hydroxylated α-Al$_2$O$_3$(0001) (15.3 bridging OH/nm²), band of the O-H stretch of hydrogen-bonded OH bonded to two Al and Hf (the higher in wavenumber of 2 such; one mode per cell) at the reacting site after the step O-H* + Hf(OMe)4 → O-Hf(OMe)3* + MeOH, in-plane cell area of 1.4 nm² | DFT (PBEsol) (remark: not checked against measurements; the product may have lower forms; rough, from few k-points) | in-plane IR intensity per cell (x + y) 87 km/mol
densified SiO$_2$ glass, reaction Si-O + NH3 → Si-NH2 + H-O of one molecule with one Si-O bond, attack at the Si of one SiO4 unit, 1.62 Å bond taken as typical, leaving O shared by 2 Si with a bridging angle of 125° | r²SCAN+rVV10 (remark: not checked against measurements; the glass is a bond-switching model; other bonds change too) | relative energy ΔE of the reactant complex (free gas + empty glass = 0) 0.87 eV
β-ZrF$_4$(100) surface, reaction Zr* + 4 F* + 3 H2O(g) → Zr vacancy + ZrF(OH)3(g) + 3 HF(g) at a top Zr atom (originally bonded to 6 F), surface area of 1.54 nm² per cell | ωB97M-V//r²SCAN+rVV10 (remark: r2SCAN+rVV10 missed its lab check on which materials etch) | ΔE$_{overall}$ per atom removed 5.08 eV
CoSi2 (Fm-3m), randomly placed Co atoms on Si sites, 2.9 per 100 lattice sites, or 4% of the Si sites, begun with parallel moments, atoms at rest, averaged over directions | r²SCAN + Kubo-Greenwood on PBEsol geometries (remark: this functional tends to overestimate metals' moments) | residual resistivity ρ_↑ of the spin channel parallel to the initial magnetic moments 100 μΩ-cm | residual electrical resistivity of the down-spin subband alone (initial moments taken as spin up) 140 μΩ-cm
beta-Si$_3$N$_4$, boron-hafnium pair ($\mathrm{B_{Si}}$–$\mathrm{Hf_{Si}}$), charge -1, atom: Hf with 5 N at 1.97 to 2.60 Å, part of the defect | r2SCAN meta-GGA | Hf Bader charge q (ground state) 2.32 e
MoO$_2$Cl$_2$/Si-terminated Mo$_3$Si(110) with an H precoverage of 14.8 nm⁻², in-plane cell area 1.35 nm² | RPBE//rev-vdW-DF2 (remark: the same calculation in rev-vdW-DF2 missed its lab check on clean surfaces; the layer rearranges into a higher form than its reference, and a lower one may exist; an adsorbed state may be short-lived) | adsorption energy E$_{ads}$ (negative = bound) -0.47 eV
bare β-Mo2N(001), etch step *NH2 + *NH → *N + NH3(g) (NH3 forming from NH2 and a neighbouring NH; once the site has reacted with 3 HBr), 1.44 nm² cell | r²SCAN+rVV10 (remark: other bonds change too; r2SCAN+rVV10's magnetism here may be an artefact; the initial surface may have a lower form; the surface is metastable, as it has a lower form) | change in zero-point energy from initial state to transition state -0.16 eV
gas-phase dissociation InCl2(hmds)⁻ → InCl(hmds)⁻ + Cl, hmds: bis(trimethylsilyl)amido | ωB97M-V//ωB97X-D3(BJ) (remark: not checked against measurements) | 0 K dissociation energy 2.92 eV
pristine Mo(110), band of the Mo-F stretch of F bonded to Mo and W (one mode per cell) at the reacting site before the step WF4* → WF3* + F* (earlier: WF6 dissociates at its bond to F, then the fragment gives F to the face), in-plane cell area of 1.1 nm² | DFT (PBEsol) | mean bond length ⟨r⟩ of the stretching bonds 2.144 Å
H adatom on Si-terminated PtSi(011) (axes b < a < c) at an Pt precoverage of 7.6 nm⁻², in-plane cell area 1.58 nm² | RPBE//rev-vdW-DF2 (remark: the same calculation in rev-vdW-DF2 missed its lab check on clean surfaces; the surface itself rearranges; the layer rearranges into a lower form than its reference) | formation energy relative to H$_2$(g) -0.52 eV | change in E$_{ads}$ with respect to the pristine surface (positive = less strongly bound) 0.07 eV
adsorbate-free InAs(110), reaction Te (adatom) + As (top layer) → Te (top layer) + As (adatom) (an adatom's exchange into the top layer), A = 1.57 nm² per surface cell | r²SCAN+rVV10 (remark: not checked against measurements) | reaction energy 0.14 eV
aluminum diffusion along the Σ=5 (001) twist boundary of face-centred cubic Rh | RPBE (remark: the same calculation in r2SCAN missed its lab check) | relative stability of substitutional Al (energy above the lowest-energy Al state there) 0.00 eV | energy of the Al–vacancy pair on the Rh lattice sites above the Al ground-state configuration there 1.03 eV | ΔE$_{int}$ for Al (interstitial or interstitialcy, relative to the most stable Al state there) 1.14 eV
monoclinic ZnGaInO$_4$ (#10), hafnium-tungsten pair ($\mathrm{Hf_{In}}$–$\mathrm{W_{In}}$), cations ordered, sites In with 6 O at a mean 2.19 Å and In with 6 O at a mean 2.19 Å, net moment 1 μB at charge +3 and 2 μB at charge +2, taken in its metastable configuration at charge +2 | DD-r²SCAN (remark: the pair isn't bound at some charges; such values missed their lab check) | vertical luminescence energy for conduction-band electron capture, initial defect charge +3 0.06 eV | vertical excitation energy from the defect level to the CBM, initial charge state +2 2.17 eV | vertical emission energy for radiative hole capture at charge state +2 1.91 eV | Franck-Condon photoionization energy for hole release from charge +3 4.02 eV
a-InZnO (In:Zn = 2:1), In atom (bonded to 6 O; 3.66 Å from the defect) at an O vacancy (charge +2; the missing O was bonded to 2 In and 2 Zn; nearest metals Zn at 2.1 Å, In at 2.4 Å, Zn at 2.5 Å, In at 2.7 Å and In at 3.2 Å) | r2SCAN meta-GGA (remark: such values missed their lab check, which had only other elements; a learned potential made the glass) | ¹¹⁵In C_Q -156 MHz | electric-field-gradient (EFG) asymmetry η 0.83
a-InZnO (In:Zn = 1:1), O atom (bonded to 3 In and 1 Zn; 2.47 Å from the defect) at an O vacancy (charge +2; the missing O was bonded to 4 In; nearest metals In at 2.3 Å, In at 2.5 Å, In at 2.7 Å, In at 2.8 Å and Zn at 3.1 Å) | HSE06 on r²SCAN geometries (remark: such values missed their lab check; a learned potential made the glass; includes a lasting rearrangement of the glass) | ¹⁷O quadrupolar coupling constant C_Q 2.82 MHz
borosilicate glass with a 4:15 molar ratio of boron to silicon (model composition Si$_{30}$B$_8$O$_{72}$), one N2 molecule, at one cell's bottleneck, in a ring of 9 Si, 1 B and 10 O atoms, centred 1.98 Å from the nearest atom of the undisturbed glass, closest contact N to B 2.50 Å, at the transition state | r²SCAN+rVV10 (remark: the glass is a bond-switching model) | net Bader charge on the molecule -0.02 e | intramolecular bond distance 1.112 Å | max. atomic displ. (host atoms) 0.70 Å | glass deformation energy E$_{def}$ 0.44 eV